DFT results

We ran scalar-relativistic MP2 on a two-atom system of uncharged Sc and Sr in free space (lowest electronic state found, head-on collision, by centre-of-mass energy) (remark: not checked against measurements) and found that its distance of closest approach (at 10 eV) is 1.718 Å, its distance of closest approach (at 30 eV) is 1.399 Å, its distance of closest approach (at 100 eV) is 1.078 Å, its distance of closest approach (at 300 eV) is 0.817 Å and its distance of closest approach (at 1000 eV) is 0.561 Å.
We ran scalar-relativistic MP2 on an isolated pair of neutral Sc and Te atoms (lowest electronic state found, head-on collision, by centre-of-mass energy) (remark: not checked against measurements) and found that its distance of closest approach (at 1 eV) is 1.939 Å, its distance of closest approach (at 3 eV) is 1.865 Å, its distance of closest approach (at 10 eV) is 1.694 Å, its distance of closest approach (at 30 eV) is 1.451 Å, its distance of closest approach (at 100 eV) is 1.146 Å and its distance of closest approach (at 300 eV) is 0.864 Å.
When an isolated pair of neutral Ne and Rb atoms (lowest electronic state found, head-on collision, by centre-of-mass energy) is calculated with scalar-relativistic r2SCAN (remark: not checked against measurements), the distance of closest approach (at 1 eV) is 2.136 Å, the distance of closest approach (at 3 eV) is 1.858 Å, the distance of closest approach (at 10 eV) is 1.541 Å, the distance of closest approach (at 30 eV) is 1.227 Å, the distance of closest approach (at 100 eV) is 0.906 Å and the distance of closest approach (at 300 eV) is 0.681 Å.
We ran scalar-relativistic LDA on an isolated pair of neutral Cl and I atoms (lowest electronic state found, head-on collision, by centre-of-mass energy) (remark: not checked against measurements) and found that its distance of closest approach (at 1000 eV) is 0.590 Å and its distance of closest approach (at 3000 eV) is 0.3972 Å.
We ran scalar-relativistic ωB97M-V on a two-atom system of uncharged N and Ta in free space (lowest electronic state found, head-on collision, by centre-of-mass energy) (remark: not checked against measurements; lacks spin-orbit coupling, which matters here) and found that its distance of closest approach (at 1 eV) is 1.308 Å, its distance of closest approach (at 3 eV) is 1.274 Å, its distance of closest approach (at 10 eV) is 1.187 Å, its distance of closest approach (at 30 eV) is 1.047 Å and its distance of closest approach (at 100 eV) is 0.849 Å.
When a two-atom system of uncharged O and Rh in free space (lowest electronic state found, head-on collision, by centre-of-mass energy) is calculated with scalar-relativistic ωB97M-V (remark: not checked against measurements), the distance of closest approach (at 1 eV) is 1.335 Å, the distance of closest approach (at 3 eV) is 1.291 Å, the distance of closest approach (at 10 eV) is 1.189 Å, the distance of closest approach (at 30 eV) is 1.034 Å, the distance of closest approach (at 100 eV) is 0.827 Å and the distance of closest approach (at 300 eV) is 0.643 Å.
We ran scalar-relativistic r2SCAN on a two-atom system of uncharged Sn and Au in free space (lowest electronic state found, head-on collision, by centre-of-mass energy) (remark: not checked against measurements) and found that its distance of closest approach (at 1000 eV) is 0.763 Å and its distance of closest approach (at 3000 eV) is 0.561 Å.
When a two-atom system of uncharged I and Pt in free space (lowest electronic state found, head-on collision, by centre-of-mass energy) is calculated with scalar-relativistic MP2 (remark: not checked against measurements), the distance of closest approach (at 300 eV) is 1.027 Å and the distance of closest approach (at 1000 eV) is 0.770 Å.
When a two-atom system of uncharged H and Re in free space (lowest electronic state found, head-on collision, by centre-of-mass energy) is calculated with scalar-relativistic MP2 (remark: not checked against measurements), the distance of closest approach (at 300 eV) is 0.3703 Å, the distance of closest approach (at 1000 eV) is 0.223 Å and the distance of closest approach (at 3000 eV) is 0.1294 Å.
We ran scalar-relativistic MP2 on a two-atom system of uncharged Mg and Pb in free space (lowest electronic state found, head-on collision, by centre-of-mass energy) (remark: not checked against measurements; lacks spin-orbit coupling, which matters here) and found that its distance of closest approach (at 1 eV) is 2.150 Å, its distance of closest approach (at 3 eV) is 1.955 Å, its distance of closest approach (at 10 eV) is 1.657 Å, its distance of closest approach (at 30 eV) is 1.359 Å and its distance of closest approach (at 100 eV) is 1.061 Å.
When an isolated pair of neutral Fe and Bi atoms (lowest electronic state found, head-on collision, by centre-of-mass energy) is calculated with scalar-relativistic Hartree-Fock (remark: not checked against measurements), the distance of closest approach (at 1000 eV) is 0.666 Å and the distance of closest approach (at 3000 eV) is 0.4849 Å.
We ran scalar-relativistic MP2 on an isolated pair of neutral Co and Ir atoms (lowest electronic state found, head-on collision, by centre-of-mass energy) (remark: not checked against measurements; lacks spin-orbit coupling, which matters here; far from CCSD(T), as second order isn't enough) and found that its distance of closest approach (at 30 eV) is 1.279 Å.